compound; theory; remark; result
the gas-phase reaction [La(NMe2)3]2 → 2 La(NMe2)3; ωB97M-V//PBE0-D3(BJ); not checked against measurements; "dissociation enthalpy (T = 298 K) 206.6 kJ mol⁻¹; G(products) − G(reactants) at 298 K and 1 bar 149 kJ mol⁻¹; G(products) − G(reactants) at 500 K and 1 bar 107 kJ mol⁻¹; G(products) − G(reactants) at 700 K and 1 bar 66 kJ mol⁻¹"
gas-phase reaction [ZnH(OiPr)]2 → 2 ZnH(OiPr); r2SCAN-D4//PBE0-D3(BJ); not checked against measurements; dissociation enthalpy (T = 298 K) 164.9 kJ mol⁻¹